Simulation summary

1. In-Zn-O in the amorphous phase (In:Zn at. ratio 1:3), Zn atom (neighbours O at 1.96, 1.97 and 2.10 Å; nearest metal In at 2.96 Å; 5.23 Å from the defect) at an O vacancy holding one H (charge 0; as H on metal; the missing O was bonded to 2 In and 2 Zn; nearest metals In at 2.0 Å, Zn at 2.1 Å, Zn at 2.3 Å, In at 2.6 Å and Zn at 2.7 Å): LAK on r2SCAN geometries (remark: a learned potential made the glass; it may ionize in a larger cell; this form is never the stable one in HSE06) integrated s spin density within the atom's PAW sphere 0.050 electrons, p-projected spin density integrated over the atomic PAW sphere 0.036 electrons, net spin of d character in the atom's projector augmented-wave sphere 0.009 electrons
2. a-Ga2O3, Ga atom (neighbours O at 1.85, 1.87, 1.88 and 1.88 Å; nearest metal Ga at 2.81 Å; 3.2 Å from the defect) at an O vacancy holding one H (charge 0; as H on metal; the missing O was bonded to 3 Ga; nearest metals Ga at 1.9 Å, Ga at 2.2 Å, Ga at 2.3 Å, Ga at 3.0 Å and Ga at 3.5 Å): r²SCAN (remark: a learned potential made the glass; this form is never the stable one in HSE06) integrated s spin density within the atom's PAW sphere 0.001 electrons, p-projected spin density integrated over the atomic PAW sphere 0.004 electrons, net spin of d character in the atom's projector augmented-wave sphere 0.001 electrons
3. amorphous In-Ga-Zn oxide (In:Ga:Zn = 1:3:6), Ga atom (neighbours O at 1.83, 1.86 and 1.92 Å; H at 1.59 Å; nearest metal Zn at 3.02 Å; 1.59 Å from the defect) at an O vacancy holding one H (charge 0; as H on metal; the missing O was bonded to 2 Ga and 2 Zn; nearest metals Ga at 1.8 Å, Ga at 2.1 Å, Zn at 2.5 Å, Zn at 2.9 Å and Zn at 2.9 Å): LAK on r2SCAN geometries (remark: a learned potential made the glass; this form is never the stable one in HSE06) integrated s spin density within the atom's PAW sphere 0.011 electrons, p-projected spin density integrated over the atomic PAW sphere 0.015 electrons, net spin of d character in the atom's projector augmented-wave sphere 0.001 electrons
4. amorphous phase of In-Ga-Zn-O with 2:1:1 cation stoichiometry, O atom (neighbours Ga at 1.91 Å (which has 4 O), In at 2.21 Å (5 O), In at 2.22 Å (6 O), In at 2.29 Å (6 O); 3.23 Å from the defect) at an O vacancy holding one H (charge 0; as H on metal; the missing O was bonded to 2 In and 1 Ga; nearest metals In at 1.7 Å, Ga at 2.0 Å, In at 2.2 Å, Zn at 3.8 Å and In at 3.9 Å): LAK on r2SCAN geometries (remark: a learned potential made the glass; it may ionize in a larger cell; this form is never the stable one in HSE06) integrated s spin density within the atom's PAW sphere 0.008 electrons, p-projected spin density integrated over the atomic PAW sphere 0.070 electrons
5. In-Zn-O in the amorphous phase (In:Zn at. ratio 5:1), O atom (neighbours In at 2.04 Å (which has 3 O), In at 2.07 Å (6 O), In at 2.17 Å (6 O); 4.67 Å from the defect) at an O vacancy holding one H (charge 0; as H on metal; the missing O was bonded to 4 In; nearest metals In at 1.8 Å, In at 2.4 Å, In at 2.7 Å, In at 2.7 Å and Zn at 3.4 Å): r²SCAN (remark: a learned potential made the glass; it may ionize in a larger cell; this form is never the stable one in HSE06) integrated s spin density within the atom's PAW sphere 0.004 electrons, p-projected spin density integrated over the atomic PAW sphere 0.059 electrons
6. amorphous Ga-Zn oxide (Ga:Zn = 5:1), O atom (neighbours Ga at 1.79 Å (which has 3 O), Ga at 1.92 Å (5 O), Ga at 2.02 Å (5 O); 3.16 Å from the defect) at an O vacancy with one H 2.2 Å away (charge 0; as H on metal; the missing O was bonded to 2 Ga and 1 Zn; the metals nearest to the vacant site are Ga at 1.8 Å, Ga at 2.0 Å, Zn at 2.4 Å, Ga at 3.1 Å and Ga at 3.1 Å): r²SCAN (remark: a learned potential made the glass; this form is never the stable one in HSE06) integrated s spin density within the atom's PAW sphere 0.004 electrons, p-projected spin density integrated over the atomic PAW sphere 0.084 electrons
7. amorphous phase of In-Ga-Zn-O with 2:3:1 cation stoichiometry, H atom (neighbours Ga at 1.65 Å (which has 4 O), In at 2.29 Å (5 O); nearest O at 2.63 and 2.63 Å) at an O vacancy holding one H (charge 0; as H on metal; the missing O was bonded to 2 In and 2 Ga; nearest metals Ga at 2.0 Å, Ga at 2.0 Å, In at 2.5 Å, In at 2.5 Å and In at 3.5 Å): r²SCAN (remark: a learned potential made the glass; this form is never the stable one in HSE06) integrated s spin density within the atom's PAW sphere 0.024 electrons
8. amorphous phase of In-Ga-Zn-O with 1:1:4 cation stoichiometry, Ga atom (neighbours O at 1.86, 1.87 and 1.89 Å; nearest metal Zn at 2.90 Å; 1.8 Å from the defect) with the most spin in its sphere at an O vacancy holding one H (charge 0; as H on metal; the missing O was bonded to 1 Ga and 2 Zn; nearest metals Zn at 1.7 Å, Ga at 1.8 Å, Zn at 2.1 Å, Zn at 3.1 Å and Zn at 3.2 Å): LAK on r2SCAN geometries (remark: a learned potential made the glass; it may ionize in a larger cell; this form is never the stable one in HSE06) integrated s spin density within the atom's PAW sphere 0.148 electrons, p-projected spin density integrated over the atomic PAW sphere 0.118 electrons, net spin of d character in the atom's projector augmented-wave sphere 0.000 electrons
9. low-density a-InGaZnO4 (ρ = 5.24 g/cm³), In atom (neighbours O at 2.09, 2.10, 2.15, 2.18 and 2.22 Å; nearest metal Zn at 3.21 Å; 3.49 Å from the defect) at an O vacancy with one H 4.1 Å away (charge 0; as H on metal; the missing O was bonded to 2 In and 1 Zn; the metals nearest to the vacant site are In at 1.8 Å, In at 1.9 Å, Zn at 2.2 Å, Zn at 2.5 Å and In at 3.5 Å): HSE06 on r2SCAN geometries (remark: a learned potential made the glass; this form is never the stable one in HSE06) integrated s spin density within the atom's PAW sphere 0.002 electrons, p-projected spin density integrated over the atomic PAW sphere 0.000 electrons, net spin of d character in the atom's projector augmented-wave sphere 0.000 electrons
10. In-Ga-O in the amorphous phase (In:Ga at. ratio 3:1), H atom (neighbours Ga at 1.68 Å (which has 4 O), In at 1.88 Å (4 O); nearest O at 2.43 and 2.44 Å) at an O vacancy with one H 3.4 Å away (charge 0; as H on metal; the missing O was bonded to 2 In and 1 Ga; the metals nearest to the vacant site are In at 2.0 Å, In at 2.1 Å, In at 3.4 Å, In at 3.5 Å and In at 3.7 Å): HSE06 on r2SCAN geometries (remark: a learned potential made the glass; this form is never the stable one in HSE06) integrated s spin density within the atom's PAW sphere 0.002 electrons
11. amorphous In-Zn oxide (In:Zn = 1:5), H atom (neighbours Zn at 1.71 Å (which has 3 O), Zn at 1.73 Å (4 O); nearest O at 2.61 and 2.62 Å) at an O vacancy with one H 2.1 Å away (charge 0; as H on metal; the missing O was bonded to 4 Zn; the metals nearest to the vacant site are Zn at 1.9 Å, Zn at 2.0 Å, Zn at 2.1 Å, Zn at 2.4 Å and Zn at 2.7 Å): r²SCAN (remark: a learned potential made the glass; it may ionize in a larger cell; this form is never the stable one in HSE06) integrated s spin density within the atom's PAW sphere 0.013 electrons
12. Ga-Zn-O in the amorphous phase (Ga:Zn at. ratio 1:2), H atom (neighbours Zn at 1.62 Å (which has 2 O), Zn at 1.69 Å (3 O); nearest O at 2.67 and 2.75 Å) at an O vacancy holding one H (charge 0; as H on metal; the missing O was bonded to 1 Ga and 2 Zn; nearest metals Zn at 1.2 Å, Ga at 1.7 Å, Zn at 2.5 Å, Zn at 3.3 Å and Ga at 3.4 Å): r²SCAN (remark: a learned potential made the glass; it may ionize in a larger cell; this form is never the stable one in HSE06) integrated s spin density within the atom's PAW sphere 0.054 electrons
13. Ga-Zn-O in the amorphous phase (Ga:Zn at. ratio 1:5), Zn atom (neighbours O at 1.97, 1.99 and 2.03 Å; nearest metal Zn at 2.54 Å; 4.5 Å from the defect) with the most spin in its sphere at an O vacancy holding one H (charge 0; as H on metal; the missing O was bonded to 2 Ga and 1 Zn; nearest metals Ga at 1.9 Å, Ga at 2.1 Å, Zn at 2.5 Å, Zn at 2.8 Å and Zn at 2.8 Å): r²SCAN (remark: a learned potential made the glass; it may ionize in a larger cell; this form is never the stable one in HSE06) integrated s spin density within the atom's PAW sphere 0.083 electrons, p-projected spin density integrated over the atomic PAW sphere 0.056 electrons, net spin of d character in the atom's projector augmented-wave sphere 0.008 electrons
14. In-Ga-O in the amorphous phase (In:Ga at. ratio 2:1), O atom (neighbours Ga at 1.87 Å (which has 3 O), In at 2.14 Å (5 O), In at 2.25 Å (5 O), In at 2.33 Å (6 O); 2.59 Å from the defect) at an O vacancy (charge +1; the missing O was bonded to 2 In and 1 Ga; nearest metals Ga at 1.8 Å, In at 2.1 Å, In at 2.3 Å, In at 3.2 Å and Ga at 3.3 Å): r²SCAN (remark: a learned potential made the glass; the structure isn't a minimum in HSE06; it may ionize in a larger cell; this form is never the stable one in HSE06) integrated s spin density within the atom's PAW sphere 0.007 electrons, p-projected spin density integrated over the atomic PAW sphere 0.046 electrons
15. amorphous In-Ga-Zn oxide (In:Ga:Zn = 4:2:3), O atom (neighbours Ga at 1.90 Å (which has 4 O), Zn at 1.95 Å (4 O), In at 2.13 Å (4 O); 2.39 Å from the defect) at an O vacancy with one H 3.1 Å away (charge 0; as H on metal; the missing O was bonded to 1 In, 1 Ga and 2 Zn; the metals nearest to the vacant site are Zn at 1.9 Å, In at 2.2 Å, In at 2.4 Å, Ga at 2.7 Å and Ga at 3.4 Å): HSE06 on r2SCAN geometries (remark: a learned potential made the glass; it may ionize in a larger cell; this form is never the stable one in HSE06) integrated s spin density within the atom's PAW sphere 0.005 electrons, p-projected spin density integrated over the atomic PAW sphere 0.043 electrons
16. amorphous phase of In-Ga-Zn-O with 4:1:1 cation stoichiometry, In atom (neighbours O at 2.09, 2.13, 2.15, 2.20 and 2.26 Å; nearest metal Zn at 3.15 Å; 2.28 Å from the defect) at an O vacancy with one H 2.9 Å away (charge 0; as H on metal; the missing O was bonded to 3 In and 1 Zn; the metals nearest to the vacant site are In at 2.1 Å, In at 2.2 Å, Zn at 2.3 Å, In at 2.3 Å and In at 3.6 Å): r²SCAN (remark: a learned potential made the glass; it may ionize in a larger cell; this form is never the stable one in HSE06) integrated s spin density within the atom's PAW sphere 0.007 electrons, p-projected spin density integrated over the atomic PAW sphere 0.001 electrons, net spin of d character in the atom's projector augmented-wave sphere 0.002 electrons
17. amorphous In-Ga-Zn oxide (In:Ga:Zn = 1:3:2), H atom (neighbours In at 1.80 Å (which has 4 O), Zn at 2.13 Å (4 O); nearest O at 2.49 and 2.62 Å) at an O vacancy with one H 2.4 Å away (charge 0; as H on metal; the missing O was bonded to 2 In, 1 Ga and 1 Zn; the metals nearest to the vacant site are In at 2.0 Å, In at 2.1 Å, Ga at 2.2 Å, Zn at 2.5 Å and Zn at 3.6 Å): LAK on r2SCAN geometries (remark: a learned potential made the glass; this form is never the stable one in HSE06) integrated s spin density within the atom's PAW sphere 0.007 electrons
18. In-Ga-O in the amorphous phase (In:Ga at. ratio 1:2), H atom (neighbours Ga at 1.56 Å (which has 3 O), Ga at 2.06 Å (4 O); nearest O at 2.38 and 2.54 Å) at an O vacancy with one H 3.7 Å away (charge 0; as H on metal; the missing O was bonded to 3 Ga; the metals nearest to the vacant site are Ga at 1.8 Å, Ga at 1.9 Å, In at 2.7 Å, Ga at 2.9 Å and Ga at 3.8 Å): LAK on r2SCAN geometries (remark: a learned potential made the glass; this form is never the stable one in HSE06) integrated s spin density within the atom's PAW sphere 0.002 electrons
19. amorphous phase of In-Ga-Zn-O with 10:1:1 cation stoichiometry, In atom (neighbours O at 2.00, 2.08, 2.09, 2.15 and 2.59 Å; nearest metal Zn at 3.06 Å; 3.72 Å from the defect) at an O vacancy (charge +1; the missing O was bonded to 3 In; nearest metals In at 2.2 Å, In at 2.3 Å, In at 2.8 Å, Zn at 3.6 Å and In at 3.7 Å): LAK on r2SCAN geometries (remark: a learned potential made the glass; it may ionize in a larger cell; this form is never the stable one in HSE06) integrated s spin density within the atom's PAW sphere 0.002 electrons, p-projected spin density integrated over the atomic PAW sphere -0.001 electrons, net spin of d character in the atom's projector augmented-wave sphere 0.000 electrons
20. Ga-Zn-O in the amorphous phase (Ga:Zn at. ratio 2:1), Ga atom (neighbours O at 1.84, 1.85, 1.86, 1.99 and 2.16 Å; nearest metal Zn at 2.98 Å; 4.64 Å from the defect) at an O vacancy (charge +1; the missing O was bonded to 3 Ga; nearest metals Ga at 1.6 Å, Ga at 2.1 Å, Ga at 2.2 Å, Ga at 3.1 Å and Zn at 3.3 Å): HSE06 on r2SCAN geometries (remark: a learned potential made the glass; this form is never the stable one in HSE06) integrated s spin density within the atom's PAW sphere 0.002 electrons, p-projected spin density integrated over the atomic PAW sphere 0.002 electrons, net spin of d character in the atom's projector augmented-wave sphere 0.001 electrons
21. In-Zn-O in the amorphous phase (In:Zn at. ratio 1:1), Zn atom (neighbours O at 1.96, 2.01 and 2.02 Å; H at 1.61 Å; nearest metal Zn at 2.78 Å; 1.61 Å from the defect) at an O vacancy holding one H (charge 0; as H on metal; the missing O was bonded to 1 In and 2 Zn; nearest metals Zn at 1.8 Å, Zn at 1.9 Å, In at 2.7 Å, Zn at 3.2 Å and Zn at 3.7 Å): LAK on r2SCAN geometries (remark: a learned potential made the glass; this form is never the stable one in HSE06) integrated s spin density within the atom's PAW sphere 0.003 electrons, p-projected spin density integrated over the atomic PAW sphere 0.003 electrons, net spin of d character in the atom's projector augmented-wave sphere 0.002 electrons